First-principles data

LaRh2PdGa4 [R-3m]
functional: r2SCAN
average QTAIM charge of La: 1.47 e
average QTAIM charge of Rh: -0.89 e
average QTAIM charge of Pd: -0.50 e
average QTAIM charge of Ga: 0.20 e

Ba2CrS4 [Pnma]
functional: r²SCAN+rVV10
energy above hull (E_hull): 25 meV per atom
cohesive energy (E_coh): 4.71 eV per atom
density ρ: 4.14 g cm⁻³

Sc2MgC [R-3m]
functional: r2SCAN
shortest Sc–C bond length: 2.27 Å
smallest magnesium–magnesium separation d_min: 3.32 Å

Sr3Al2N4 [Pnna]
functional: r2SCAN
average QTAIM charge of Sr: 1.45 e
average QTAIM charge of Al: 2.43 e
average QTAIM charge of N: -2.31 e

TiNbMoAl [F-43m]
functional: r2SCAN
wavelength of the reflectance dip: 600 nm
minimum reflectance of the dip: 52 %

MnFe3O5 [Cmcm]
functional: HSE06
maximum magnitude of the atomic-sphere moment μ(Mn): 4.16 μB
maximum magnitude of the atomic-sphere moment μ(Fe): 3.96 μB
maximum magnitude of the atomic-sphere moment μ(O): 0.24 μB

NpOBr [P4/nmm]
functional: r²SCAN+rVV10
absolute value of the spin moment μS at the Np site (SOC included): 3.23 μB

BiInTaO6 [P4_2nm]
functional: r2SCAN
density ρ: 8.37 g cm⁻³